DFT results

crystal	case	theory	remark	impurity segregation energy with respect to the substitutional position in bulk Mo (negative = attractive) [eV]
Sn in bcc Mo at the Σ = 3 symmetric tilt boundary, GB plane (111), rotation axis [1-10]	substituting for Mo 1.9 Å from the boundary plane, one solute atom per 0.69 nm²	r2SCAN meta-GGA	this method missed its lab check	-0.60